First-principles data

formula & symmetry & system & theory & remark & result \\
\hline
F⁻ attack on a Si(OH)3-OSiH3 cluster representing SiO2 with Si–O bond rupture in aqueous medium & - & 4 additional explicit water molecules, 1 M etchant, associative mechanism & ωB97M-V/C-PCM//B3LYP-D4 & this method missed its lab check & ΔG of the reactant complex vs. separated reactants (25 °C) 1.0 kJ mol⁻¹; ΔG‡(TS1) vs. separated reactants (Si–F formation, 25 °C) 34.5 kJ mol⁻¹; ΔG of the adduct intermediate with respect to the separate reactants at 25 °C 14.8 kJ mol⁻¹; Gibbs free energy of TS2 (Si–O bond cleavage) relative to the separated reactants at 25 °C 51.7 kJ mol⁻¹; Gibbs free energy of the product complex relative to the separated reactants at 25 °C 18.0 kJ mol⁻¹ \\
Mo(110)-(2×1) with 0.5 ML of O in threefold hollow sites & - & S atom (bonded to H and C, and to Mo of the surface; donating an H bond to O) of intact adsorbed MeSH, adsorbed at an areal density of 0.89/nm² & RPBE ΔSCF on r2SCAN+rVV10 geometries & its lab check passed, but had no case like this; at best metastable, as a reacted form is lower & S 2p3/2 core-electron binding energy (CEBE) from EF on a scale anchored to one measured line 163.79 eV \\
InGaZnO4 quenched into the amorphous state at 3 K ps⁻¹ & - & O atom (bonded to 1 In, 1 Ga and 2 Zn; 3.17 Å from the defect) at interstitial H (charge -1; as a hydroxyl; nearest metals Ga at 2.4 Å, Zn at 2.5 Å, Zn at 2.9 Å, Zn at 2.9 Å and Ga at 3.1 Å) & LAK on r2SCAN geometries & such values missed their lab check; a learned potential made the glass; metals trap two of the electrons, and in HSE06 such forms are almost never as stable as charge +1 & ¹⁷O quadrupole coupling C_Q (eQV_zz/h) -2.97 MHz \\
C (carbon) & Fd-3m & Zn on a lattice site, defect charge +1, spin moment 3 μB, concentration 1·10²⁰ cm⁻³, neglecting scattering by free electrons and holes & PBEsol (partly with r2SCAN force constants) + T-matrix and Boltzmann transport & the same calculation in r2SCAN missed its lab check on dopants that give free carriers; leaves out scattering by the defect's spin or reorientation; from a small supercell, whose images affect the defect strongly & average defect scattering rate of 4 THz phonons from mass contrast alone 1.2 ns⁻¹; average defect scattering rate of 6 THz phonons from mass contrast alone 10 ns⁻¹; average defect scattering rate of 8 THz phonons from mass contrast alone 83 ns⁻¹; average defect scattering rate of 12 THz phonons from mass contrast alone 250 ns⁻¹; average defect scattering rate of 16 THz phonons from mass contrast alone 75 ns⁻¹; average defect scattering rate of 24 THz phonons from mass contrast alone 78 ns⁻¹ \\